hexagonal Pd₂Ge (#189) by DFT-r2SCAN → nearest neighbours (Pd–Ge) 2.47 Å